* α-cristobalite SiO2(101) with 4.9 single silanols per nm², reaction O-H* + SnMe4 → O-SnMe3* + CH4 (first ligand exchange), 1.63 nm² cell: HSE06-D3(BJ)//r2SCAN+rVV10 (remark: not checked against measurements) adsorption energy before reaction (negative if bound) -0.55 eV, reaction energy (from the separated reactants to the separated products) -1.31 eV, reaction energy (from the separated reactants to the adsorbed products, before desorption) -1.47 eV, desorption energy of the gaseous product 0.16 eV
* β-Si3N4 in P63/m, Ge on Si's site next to Si on N's site, charge +2, spin 1/2, on the N site with 3 Si at a mean 1.74 Å, about Cs symmetry, nucleus: Si with 4 N at 1.73 to 1.74 Å, 4.81 Å from the atom with the most spin, mean of 2 alike: r2SCAN on HSE06 geometries (remark: the isotropic part lacks core polarization) isotropic ²⁹Si hyperfine coupling a -16.3 MHz, axial ²⁹Si hyperfine coupling b (A∥ = a + 2b) -1.40 MHz
* 2H-WSe2 (P63/mmc) with a substitutional Os_W density of 6.7×10²⁰ cm⁻³ (4.17% of the W sublattice), bulk layered crystal, periodic neutral dopants, undoped r2SCAN+rVV10 lattice, site symmetry mm2, no SOC: HSE06 on r2SCAN+rVV10 geometries (remark: not checked against measurements) theoretical mean energy of the impurity band in the gap (above the valence band edge) 0.48 eV, theoretical bottom of the impurity band in the gap (above the valence band edge) 0.37 eV, theoretical top of the impurity band in the gap (above the valence band edge) 0.55 eV, filling of the impurity band in the gap 100 %, share on Os of the impurity band in the gap 18 %, share on Os's neighbors of the impurity band in the gap 11 %
* Sn(NMe2)4 adsorbed on Ge(100)-(2×1), with one OH and one H on each dimer, and every OH on the same side of the row, coverage 0.78 per nm², reacted: SnC8H25N4O (with OH from the surface, on Ge): rev-vdW-DF2//r2SCAN+rVV10 (remark: not checked against measurements; other products may be lower) reactive adsorption energy from the gas (negative if exothermic) -1.16 eV
* α-In2Se3-type monolayer of GaInSe3 (Se-Ga-Se-In-Se from the bottom), ref. polar phase with the 4-coordinated metal on the bottom, reversed-polarization state, fully relaxed lattice: r2SCAN meta-GGA (remark: not checked against measurements) energy relative to the polar form 459.86 meV per 5-atom cell
* oxygen vacancy (V_O) close to the interface between amorphous Al2O3 and amorphous SiO2, a-SiO2 side, 4.7 Å from interface 1, site with 2 Si nearest neighbors: HSE06 hybrid DFT (remark: one site in one model; the carrier is trapped on other atoms nearby; its rebonding leaves an atom further out short of a bond) shortest distance across the vacancy, Si-Si (charge state +1) 5.61 Å, largest Hirshfeld spin of one atom, on Si (charge state +1) 0.60 μB
* nitrided SiO2 layer on the basal faces of 4H-SiC, interstitial H (charge +1; 0.2 Å into the amorphous SiO2 from the interface at the C face (000-1) of 4H-SiC; nearest its centre are H at 0.0 Å, N at 1.0 Å and Si at 2.4 Å) in a stack: PBEsol on HSE06 geometries (remark: atoms' shifts narrowly missed their lab check; one small model of the interface) initial-state N 1s binding-energy shift caused by the defect (one atom 1.0 Å from the defect's centre) 2.36 eV, initial-state Si 2p binding-energy shift caused by the defect (mean over 2 atoms 2.4 Å from the defect's centre) 0.80 eV, initial-state Si 2p binding-energy shift caused by the defect (one atom 2.5 Å from the defect's centre) 0.81 eV, initial-state O 1s binding-energy shift caused by the defect (one atom 2.6 Å from the defect's centre) 0.59 eV, initial-state O 1s binding-energy shift caused by the defect (one atom 3.0 Å from the defect's centre) 0.49 eV, initial-state O 1s binding-energy shift caused by the defect (one atom 3.1 Å from the defect's centre) 0.49 eV
* layered hexagonal phase of GaN containing zinc at 12.5% and tin at 12.5% of the cation sites, constrained to stay flat, fully relaxed, single Ga36Zn6Sn6N48 SQS: r2SCAN+rVV10 volume per cation site 23.22 Å³, c/a ratio 1.424
* 2H-aluminium nitride, C–C complex (C_{N}–C_{N}), charge -1, spin 1/2, about Cs symmetry, nucleus: C with 4 Al at 1.91 to 1.97 Å, part of the defect and with the most spin: r2SCAN on HSE06 geometries (remark: in a test radical the isotropic part was over 25% off the all-electron value) isotropic ¹³C hyperfine coupling a 58.3 MHz, axial ¹³C hyperfine coupling b (A∥ = a + 2b) 36.8 MHz
* Ag(100) + 18.1 O/nm² (adsorbed on the bare surface), reaction O(g) → O(surface), 1.33 nm^2 surface supercell: r2SCAN+rVV10 (remark: this method missed its lab check; a rebuilt layer, which a real surface needn't reach; the slab may be too thin) mean reaction energy (from zero up to this coverage) -3.39 eV
* clean W(110), reaction Ni(CO)4 → Ni(CO)3* + CO* (dissociative adsorption), periodic surface cell, 1.13 nm²: transition-state theory on RPBE//r2SCAN+rVV10 (remark: r2SCAN+rVV10 missed its lab check on barriers; a lower path may exist) log10 of the rate constant of crossing the barrier in s⁻¹ (from the adsorbed state, 100 °C) 11.1, log10 of the rate constant of crossing the barrier in s⁻¹ (from the adsorbed state, 200 °C) 11.5, log10 of the rate constant of crossing the barrier in s⁻¹ (from the adsorbed state, 300 °C) 11.7, log10 of the rate constant of crossing the barrier in s⁻¹ (from the adsorbed state, 400 °C) 11.9
* α-GeSe in Pnma, Bi on Se's site: DD-RSH-CAM (remark: this charge state isn't settled) distance from the Bi atom to its nearest neighbour, Ge (charge +2) 2.78 Å, displacement of the Bi atom from the lattice site (charge +2) 0.65 Å
* gas-phase reaction Cu(dmap)2 + OH → Cu(CH3N(CH3)CHCH(CH3)O)(dmap) + H2O, dmap: 1-dimethylamino-2-propoxide: transition-state theory with Eckart tunneling on ωB97M-V//ωB97X-D3(BJ) (remark: not checked against measurements; spin-contaminated; overstated, as the saddle lies below the reactants) log10 of the rate constant in cm³ molecule⁻¹ s⁻¹ (100 °C, high-pressure limit) -13.3, log10 of the rate constant in cm³ molecule⁻¹ s⁻¹ (200 °C, high-pressure limit) -13.4, log10 of the rate constant in cm³ molecule⁻¹ s⁻¹ (300 °C, high-pressure limit) -13.5, log10 of the rate constant in cm³ molecule⁻¹ s⁻¹ (400 °C, high-pressure limit) -13.4
* NH2OH + SiH3(GeH3) reaction yielding GeH3(ONH2) + SiH4 in water, 1 M undissociated species in pure water, implicit solvent only: ωB97M-V/C-PCM//B3LYP-D4 (remark: checked against only a few measurements) Gibbs energy of reaction at 25 °C -1.5 kJ/mol
* CHF3/monolayer WS2, freestanding, intact molecule, surface coverage 0.72 nm^-2: r2SCAN+rVV10 deformation energy of the surface 0.00 eV, deformation energy of the adsorbate 0.00 eV, interaction energy of the deformed adsorbate and surface -0.19 eV, nonlocal dispersion term of the adsorption energy -0.14 eV, zero-point energy change on adsorption 0.01 eV, highest harmonic wavenumber of the adsorbate 3089 cm-1
* gaseous OsO2, name: osmium dioxide: G0W0@ωB97X-D3(BJ)//ωB97X-D3(BJ) (remark: not checked against measurements) binding energy of occupied level 1 (counted from the highest, with levels of like energy grouped) 10.0 eV, binding energy of occupied level 2 (counted from the highest, with levels of like energy grouped) 10.4 eV, binding energy of occupied level 3 (counted from the highest, with levels of like energy grouped) 10.7 eV, binding energy of occupied level 4 (counted from the highest, with levels of like energy grouped) 10.9 eV, binding energy of occupied level 5 (counted from the highest, with levels of like energy grouped) 12.3 eV, binding energy of occupied level 6 (counted from the highest, with levels of like energy grouped) 12.7 eV